First-principles data

GeNb3C3Sn (Pmm2) by r2SCAN-L → density of states within about 0.2 eV of the Fermi level 0.500 states/eV per atom
TaCoGe (P4/nmm), +1.5% strain applied along the [001] axis by r2SCAN+SOC → density of states within about 0.2 eV of the Fermi level 0.384 states/eV per atom, energy relative to the unstrained cell 2.949 meV/atom, uniaxial stress, positive in tension 4.402 GPa
CdGa3 (P4/mmm), lattice parameters set to MgGa3 values by DFT-LDA → density of states within about 0.2 eV of the Fermi level 0.329 states/eV per atom, mean Fermi velocity 14.31 10⁵ m/s
Zr2C (P-3m1) by HSE → density of states within about 0.2 eV of the Fermi level 0.415 states/eV per atom
TaRu2Cu (I-4m2), lattice parameters set to TaRu2Pt values by r²SCAN → density of states within about 0.2 eV of the Fermi level 0.750 states/eV per atom, mean Fermi velocity 3.231 10⁵ m/s, spin polarisation near the Fermi level 14.09 %, largest spin moment on one atom 0.853 μB, Drude plasma energy (mean over directions) 4.197 eV, Drude plasma energy (in the basal plane) 4.316 eV
Re2N (P63/mmc) by DFT-LDA → density of states within about 0.2 eV of the Fermi level 0.367 states/eV per atom
Sc3SnO (Pm-3m) by GGA-PBEsol → density of states within about 0.2 eV of the Fermi level 0.951 states/eV per atom, shear modulus (Hill average) 38.37 GPa, Young's modulus (Hill average) 103.1 GPa, elastic constant C11 146.3 GPa, elastic constant C12 91.26 GPa, elastic constant C44 47.95 GPa
Sc3AlSi2 (Immm), +2.25% shear strain between [100] and [010] by r²SCAN → density of states within about 0.2 eV of the Fermi level 0.548 states/eV per atom, energy relative to the unstrained cell 3.106 meV/atom, shear stress 2.356 GPa
V6PtMg (Pm-3) by WC → density of states within about 0.2 eV of the Fermi level 1.300 states/eV per atom
tungsten monosulfide (I41md) by SCAN+rVV10 → density of states within about 0.2 eV of the Fermi level 0.630 states/eV per atom, mean Fermi velocity 4.707 10⁵ m/s
MoPt2Au2 (P-3m1) by HISS → density of states within about 0.2 eV of the Fermi level 0.519 states/eV per atom
Ti3Au (P4/mmm), under biaxial strain of +2% in the (001) plane, other dimensions fixed by WC → density of states within about 0.2 eV of the Fermi level 1.094 states/eV per atom, mean Fermi velocity 1.969 10⁵ m/s
InHgBi2Sb2 (Pm) by HSE → density of states within about 0.2 eV of the Fermi level 0.415 states/eV per atom, shear modulus (Hill average) 11.53 GPa, Young's modulus (Hill average) 30.86 GPa, Poisson's ratio (Hill average) 0.339, longitudinal speed of sound in a polycrystal 2.317 km/s, transverse speed of sound in a polycrystal 1.145 km/s
CuInSn (P4/nmm) by BEEF-vdW → density of states within about 0.2 eV of the Fermi level 0.402 states/eV per atom
Sc2AgSn (Fm-3m), lattice parameters set to Y2AgSn values by vdW-DF-cx → density of states within about 0.2 eV of the Fermi level 1.217 states/eV per atom, mean Fermi velocity 1.825 10⁵ m/s
La2SbSe (R-3m) by GGA-PBEsol → density of states within about 0.2 eV of the Fermi level 0.444 states/eV per atom, mean Fermi velocity 5.468 10⁵ m/s, shear modulus (Hill average) 34.97 GPa, Young's modulus (Hill average) 89.14 GPa, elastic constant C11 111.4 GPa, elastic constant C12 34.92 GPa
In5As2Sb3 (R3m) by WC → density of states within about 0.2 eV of the Fermi level 0.045 states/eV per atom
VFeIrPt (Pmmm) by LDA (VWN) (remark: doubtful) → density of states within about 0.2 eV of the Fermi level 0.907 states/eV per atom, mean Fermi velocity 2.840 10⁵ m/s, spin polarisation near the Fermi level -28.28 %, largest spin moment on one atom 1.936 μB
NbCo5 (P-62m) by LDA (VWN) → density of states within about 0.2 eV of the Fermi level 1.234 states/eV per atom, spin polarisation near the Fermi level -10.71 %, largest spin moment on one atom 0.857 μB
Al2W5 (R-3m) by r²SCAN → density of states within about 0.2 eV of the Fermi level 0.705 states/eV per atom
SnGeSi (P-3m1), (0001) in-plane biaxial strain of +1.5% by HSEsol → density of states within about 0.2 eV of the Fermi level 0.018 states/eV per atom
Cu2NiGeS4 (I-4) by r²SCAN → density of states within about 0.2 eV of the Fermi level 0.762 states/eV per atom
Ta3MoO6 (R3) by LDA+U → density of states within about 0.2 eV of the Fermi level 0.508 states/eV per atom
ErZrTi2P2 (I4mm) by GGA-PBEsol → density of states within about 0.2 eV of the Fermi level 1.796 states/eV per atom, spin polarisation near the Fermi level -55.52 %, largest spin moment on one atom 2.615 μB